Calculated properties

* ordered Sc$_{0.5}$Al$_{0.5}$N in P4/nmm, #129: PBEsol lowest ω$_{opt}$(Γ) (< 0 if imaginary) 169.2 1/cm
* Ca$_{2}$Sc$_{2}$O$_{5}$ in P4/mmm, #123: BLYP (remark: doubtful: the cell is unstable against strain in DFT) single-crystal elastic constant C11 147.9 GPa, single-crystal elastic constant C12 177.0 GPa, single-crystal elastic constant C13 61.24 GPa, single-crystal elastic constant C33 157.6 GPa, single-crystal elastic constant C44 30.68 GPa
* CaB$_{2}$SnO$_{6}$ in R$\bar{3}$c, #167: HSE06 (remark: without LO-TO splitting) highest optical phonon frequency at Γ 1274 1/cm
* VNiC in P-62m: PBEsol mean atomic volume 8.8 Å³/atom
* ZnSiN$_{2}$ (zinc silicon nitride) in R$\bar{3}$m, #166: PBEsol single-crystal elastic constant C13 102.3 GPa, single-crystal elastic constant C33 502.5 GPa, single-crystal elastic constant C44 66.52 GPa, Poisson's ratio (Voigt–Reuss–Hill average) 0.283, longitudinal acoustic velocity (polycrystalline average) 8.449 km/s, speed of sound (shear waves, polycrystal) 4.646 km/s
* PbZn$_{3}$S$_{2}$Se$_{2}$ in Pm, #6: HSE06 (remark: without LO-TO splitting) highest optical phonon frequency at Γ 322 1/cm
* IrCo in Fddd, #70: r²SCAN+rVV10 magnetization M 0.91 μ_B/atom
* La$_{3}$SbAs$_{2}$ in Immm, #71: PET-OMAD-S (machine-learned potential) formation enthalpy -1.27 eV atom⁻¹
* AuCNS in Pnnm, #58: HISS conduction-band effective mass 0.94 m_0
* B$_{3}$PAsSb in Cm, #8: PBEsol (remark: doubtful) total (electronic + ionic) dielectric constant 10.9
* Ti$_{2}$WIn in P4/mmm, #123, +3% uniaxial strain along [110], other dimensions held: r2SCAN density of states within about 0.2 eV of the Fermi energy 0.599 states/eV per atom, mean Fermi speed 3.496 10⁵ m/s, total energy per atom referenced to zero strain 12.41 meV atom⁻¹, σ (uniaxial, tension positive) 7.313 GPa
* GaAl$_{5}$PAs$_{5}$ in P3m1, #156, +2.4% biaxial strain in the (0001) plane, other dimensions held: GW (G0W0 from r²SCAN) computed min. direct gap 2.015 eV